Calculated properties

- tetragonal HfPt7Si2 (space group I4/mmm): r2SCAN reflectance (450 nm) 56 %, reflectance (550 nm) 56 %, reflectance (633 nm) 54 %, reflectance (650 nm) 53 %
- trigonal AcFePoO6 (space group P-31c): r2SCAN+U energy above hull 17 meV/atom, density 7.23 g/cm³, formation energy with spin-orbit coupling -1.880 eV/atom
- rhombohedral CoPtGe4 (space group R-3m): r2SCAN electrons per atom (filled shells, Co 3d) 8.0, band centre from the Fermi level (filled shells, Co 3d) -1.91 eV, electrons per atom (filled shells, Pt 5d) 8.9, band centre from the Fermi level (filled shells, Pt 5d) -4.39 eV, electrons per atom (filled shells, Ge 4s) 1.5, band centre from the Fermi level (filled shells, Ge 4s) -8.90 eV
- orthorhombic LaYAg3 (space group Cmcm): r2SCAN volume 25 Å³ per atom